r2SCAN predicts that the asymmetric Σ3 [1-10] tilt grain boundary with (55-7)/(-1-13) boundary planes in fcc Rh has a d_min(Rh-Rh) of 2.42 angstrom.